Calculated properties

crystal	symmetry	system	method	remark	result
pyrite-type PbO2	Pa-3	+1% biaxial strain in the (001) plane	PBEsol	-	energy relative to the unstrained cell 1.391 meV/atom; mean in-plane stress, positive in tension 1.948 GPa
Al5As4Sb	R-3m	-	MS-B86bl	doubtful	density of states within about 0.2 eV of the Fermi level 0.289 states/eV per atom
Ti7AlN2	#225	-	r2SCAN	-	bulk modulus 172 GPa
Hf2ZrSiC4	#156	P3m1-type order, 40% pairs of dissimilar atoms	SevenNet-0 (machine-learned potential)	-	energy relative to the P3m1 order with 20% unlike pairs 7.153 meV/atom
Sc3Fe2RuSi3	#38	biaxially strained by -2.4% in the (001) plane	PBEsol	-	longest distance from Sc to its first shell of neighbours 2.956 Å; strain normal to the (001) plane 1.920 %
Ru2SiGe	P21	-	r2SCAN	-	lattice constant a 4.773 Å; lattice constant b 4.781 Å; lattice constant c 4.791 Å; density 9.201 g/cm³; mean distance to the nearest neighbour 2.410 Å; β of the conventional cell 90.98 °
WTa5Al2	#115	-	MS2	doubtful: the average over energy may be far from the value at the Fermi level itself, and can even change the other way	density of states within about 0.2 eV of the Fermi level 1.304 states/eV per atom
La2PdCuGe2	P-6m2	-	r2SCAN	-	volume 23 Å³ per atom